{"compound": "gas-phase ion-pair formation e⁻ + InMe(NH2)2 → InMe(NH2)⁺ + NH2⁻ + e⁻", "method": "PBE0-D3(BJ)//ωB97X-D3(BJ)", "remark": "not checked against measurements", "thermodynamic threshold (T = 0 K) [eV]": 8.68}
{"compound": "gas-phase dissociative electron attachment e⁻ + WO(NMe2)2 → W(NMe2)2 + O⁻", "method": "PBE0-D3(BJ)//ωB97X-D3(BJ)", "remark": "not checked against measurements; a ground state's spin is unsure", "thermodynamic threshold (T = 0 K) [eV]": 6.46}
{"compound": "gas-phase ion-pair formation e⁻ + Hf(NMe2)2(OH)2 → Hf(NMe2)(OH)2⁺ + NMe2⁻ + e⁻", "method": "ωB97M-V//ωB97X-D3(BJ)", "remark": "not checked against measurements", "thermodynamic threshold (T = 0 K) [eV]": 9.45}
{"compound": "the gas-phase dissociative electron attachment e⁻ + CH2tBu → CH3C(CH)(CH3)2⁻ + H", "system": "parent molecule: neopentyl radical", "method": "r2SCAN-D4//ωB97X-D3(BJ)", "remark": "not checked against measurements", "thermodynamic threshold (T = 0 K) [eV]": 3.93}
{"compound": "gas-phase dissociative ionization e⁻ + IrCp(OH2) → Ir(OH2) + Cp⁺ + 2 e⁻", "method": "ωB97M-V//ωB97X-D3(BJ)", "remark": "not checked against measurements; includes a large, rough spin-orbit shift; a ground state's spin is unsure", "thermodynamic threshold (T = 0 K) [eV]": 11.76}
{"compound": "reaction Si(CF3)Cl2(g) + e⁻ → SiCl2(g) + CF3⁺(g) + 2e⁻", "method": "r2SCAN-D4//ωB97X-D3(BJ)", "remark": "not checked against measurements", "thermodynamic threshold (T = 0 K) [eV]": 10.93}
{"compound": "the gas-phase dissociative ionization e⁻ + FeO(OH)2 → Fe(OH)2 + O⁺ + 2 e⁻", "method": "B2GP-PLYP-D3(BJ)//ωB97X-D3(BJ)", "remark": "not checked against measurements; the double hybrid and the other functionals disagree; spin-contaminated", "thermodynamic threshold (T = 0 K) [eV]": 15.44}
{"compound": "gas-phase dissociative ionization e⁻ + Re(NMe2) → Re + NMe2⁺ + 2 e⁻", "method": "B2GP-PLYP-D3(BJ)//ωB97X-D3(BJ)", "remark": "not checked against measurements; a ground state's spin is unsure; the ion is taken intact, though it has a lower isomer", "thermodynamic threshold (T = 0 K) [eV]": 11.14}
{"compound": "the gas-phase dissociative ionization e⁻ + MoCl3(OiPr) → MoCl3 + OiPr⁺ (rearranged) + 2 e⁻", "method": "B2GP-PLYP-D3(BJ)//ωB97X-D3(BJ)", "remark": "not checked against measurements", "thermodynamic threshold (T = 0 K) [eV]": 9.22}
{"compound": "the gas-phase dissociative ionization e⁻ + CFClBr2 → CFBr2 + Cl⁺ + 2 e⁻", "method": "r2SCAN-D4//ωB97X-D3(BJ)", "thermodynamic threshold (T = 0 K) [eV]": 16.05}
{"compound": "dissociative attachment process e + AsH(CF3) → H + As(CF3)⁻ in the gas phase", "method": "PBE0-D3(BJ)//ωB97X-D3(BJ)", "remark": "not checked against measurements", "thermodynamic threshold (T = 0 K) [eV]": 1.19}
{"compound": "dissociative electron ionisation of an isolated PH2Cl molecule giving neutral PHCl, H⁺ and 2 outgoing electrons", "method": "r2SCAN-D4//ωB97X-D3(BJ)", "remark": "not checked against measurements", "thermodynamic threshold (T = 0 K) [eV]": 16.72}
{"compound": "dissociative electron ionisation of an isolated RhF2 molecule giving neutral RhF, F⁺ and 2 outgoing electrons", "method": "CCSD(T)//ωB97X-D3(BJ)", "remark": "not checked against measurements", "thermodynamic threshold (T = 0 K) [eV]": 21.81}
{"compound": "the gas-phase dissociative ionization e⁻ + GeMe3(dmae) → GeMe3 + dmae⁺ (rearranged) + 2 e⁻", "system": "dmae: 2-dimethylaminoethoxo", "method": "B2GP-PLYP-D3(BJ)//ωB97X-D3(BJ)", "remark": "not checked against measurements", "thermodynamic threshold (T = 0 K) [eV]": 8.86}
{"compound": "the gas-phase dissociative electron attachment e⁻ + acnac → CH3NCCHC(O)CH3⁻ + CH3", "system": "parent molecule: the neutral radical of the 4-methylamino-3-penten-2-onato ligand", "method": "r2SCAN-D4//ωB97X-D3(BJ)", "remark": "not checked against measurements", "thermodynamic threshold (T = 0 K) [eV]": 1.03}
{"compound": "gas-phase dipolar dissociation e⁻ + SnCl3(NiPr2) → SnCl2(NiPr2)⁺ (ion–neutral complex) + Cl⁻ + e⁻", "method": "r2SCAN-D4//ωB97X-D3(BJ)", "remark": "not checked against measurements", "thermodynamic threshold (T = 0 K) [eV]": 5.41}
{"compound": "gas-phase dissociative ionization e⁻ + iPr-fmd → (CH3)2CHNCHN⁺ (rearranged) + iPr + 2 e⁻", "system": "parent molecule: the neutral radical of the N,N'-diisopropylformamidinato ligand", "method": "r2SCAN-D4//ωB97X-D3(BJ)", "remark": "not checked against measurements", "thermodynamic threshold (T = 0 K) [eV]": 9.38}
{"compound": "dissociative electron ionisation of an isolated ClO2F molecule giving neutral ClOF, O⁺ and 2 outgoing electrons", "method": "PBE0-D3(BJ)//ωB97X-D3(BJ)", "remark": "not checked against measurements", "thermodynamic threshold (T = 0 K) [eV]": 16.95}
{"compound": "electron-induced heterolytic cleavage GeHF → GeF⁺ + H⁻ in the gas phase", "method": "ωB97M-V//ωB97X-D3(BJ)", "remark": "not checked against measurements", "thermodynamic threshold (T = 0 K) [eV]": 9.47}
{"compound": "gas-phase dissociative electron attachment e⁻ + Sn(NMe2) → Sn⁻ + NMe2", "method": "ωB97M-V//ωB97X-D3(BJ)", "remark": "not checked against measurements", "thermodynamic threshold (T = 0 K) [eV]": 1.36}
{"compound": "the gas-phase dissociative ionization e⁻ + SiHFI2 → SiHFI + I⁺ + 2 e⁻", "method": "ωB97M-V//ωB97X-D3(BJ)", "remark": "not checked against measurements", "thermodynamic threshold (T = 0 K) [eV]": 13.46}
{"compound": "gas-phase ion-pair formation e⁻ + ZrCpCl2 → ZrCpCl⁺ + Cl⁻ + e⁻", "method": "CCSD(T)//ωB97X-D3(BJ)", "remark": "not checked against measurements", "thermodynamic threshold (T = 0 K) [eV]": 8.01}
{"compound": "gas-phase dissociative electron attachment e⁻ + SnMe3(OiPr) → SnMe2(OiPr) + CH3⁻", "method": "PBE0-D3(BJ)//ωB97X-D3(BJ)", "remark": "not checked against measurements", "thermodynamic threshold (T = 0 K) [eV]": 2.89}
{"compound": "electron-induced heterolytic cleavage OsOCl3 → OsOCl2⁺ + Cl⁻ in the gas phase", "method": "ωB97M-V//ωB97X-D3(BJ)", "remark": "not checked against measurements", "thermodynamic threshold (T = 0 K) [eV]": 8.15}